DFT results

Formula; Space group; System; Method; Result
Ag2LaCd; R-3m; -; PBEsol; formation energy -0.3 eV/atom
CdCa3BaTe5; Cm; -; BEEF-vdW; mean electron effective mass 0.79 m_e
Re2TaTi; Pmmm; -; PBEsol; "lowest optical phonon at the zone centre (negative if imaginary) 125.2 cm⁻¹; electron-phonon coupling constant λ 0.247; electrons' mean free path at 300 K 15.79 nm"
Cu2SiS3; Imm2; -2.25% biaxial strain parallel to (010); PBEsol; volume 17 Å³/atom